Computed values

| Compound | Symmetry | Case | Theory | Remark | Electron affinity χ [eV] |
|---|---|---|---|---|---|
| (1 0 0)-oriented CdZn2Te3 surface | Cmc2_1 | 19.7 Å film | HSEsol | - | 3.59 |
| Pb3CdSSe3 | - | freestanding sheet | SCAN | doubtful | 3.45 |
| (1 1 0)-oriented CsMoO3 surface | P2_1/m | 8.0 Å film | PBEsol+SOC | - | 2.56 |
| (0 1 0)-oriented ordered Mg0.5Zn0.5S surface | Pmc2_1 | 20.3 Å film | sX-LDA | - | 3.50 |
| HfWO4 | P4/nmm | (100) surface, 3.5 Å film | r2SCAN | - | 3.60 |
| ordered MoS0.5Se0.5Te | Cm | freestanding sheet, 4 layers | r2SCAN | doubtful | 4.40 |
| distrontium divanadate | - | (110) slab, about 12 Å thick (on the ordered crystal's own axes), with Se for the outermost O | HSE06 | - | 3.75 |
| WSSe | Pmma | freestanding sheet, 1 layer | HSE12s | - | 3.71 |
| (1 0 0)-oriented rubidium calcium trichloride surface | P4/mbm | 11.0 Å film | PBEsol | - | 2.18 |
| MgTe | R-3m | sheet, 4 layers | rVV10 | - | 3.51 |
| CaHgBr2 | R-3m | (11-20) surface, 8.3 Å film | HISS | - | 2.31 |
| Al2BP3 | Imm2 | (100) surface, 7.2 Å film | r2SCAN+D3(BJ) | - | 4.60 |
| (0 0 1)-oriented UPb2TeO8 surface | P2_1/c | 11.9 Å film | PBEsol | - | 4.10 |
| (1 0 0)-oriented YbCoO3 surface | Pnma | 10.8 Å film | r2SCAN | 4f levels left out | 4.71 |
| (11-20)-oriented CaCu2S2 surface | P-3m1 | 3.8 Å film | HSE06 | - | 2.30 |
| ZrS2I2 | P-1 | freestanding sheet, 2 layers | HSE06+D3 | - | 4.34 |
| (0 1 0)-oriented laurionite-type SrHOI surface | - | 6.3 Å film | HSE06 | - | 1.73 |
| (0 1 0)-oriented CaLa2ZrO6 surface | P2_1/c | 9.0 Å film | r2SCAN | - | 1.78 |
| (11-20)-oriented ZnMoN2 surface | P6_3/mmc | 7.2 Å film | r2SCAN | - | 3.89 |
| CsGaBr4 | Pnma | (001) surface, 10.0 Å film | r2SCAN | - | 3.25 |
| HfPt2S6 | R-3 | freestanding sheet, 3 layers | r2SCAN+D3(BJ) | - | 4.78 |
| (0 1 0)-oriented Ca2AlGeAs surface | P2_1/m | 16.9 Å film | EV93 | - | 2.75 |
| AlBiSe | - | sheet | PBEsol | - | 3.26 |
| Sb6S4Se2Te3 | Cm | sheet, 2 layers | HSE12s | doubtful | 4.32 |